DFT results

When substitutional phosphorus on the gallium site in cubic GaAs (charge +1, spin 1/2, about C3v symmetry, nucleus: As with 1 P at 2.46 Å and 3 Ga at 2.48 to 2.49 Å, with the most spin, mean of 3 alike) is calculated with DD-PBE0 on HSE06 geometries (remark: the isotropic part lacks core polarization), the A_iso(⁷⁵As) is 224 MHz and the axial hyperfine interaction parameter b for ⁷⁵As (where A∥ = a + 2b) is 47.1 MHz.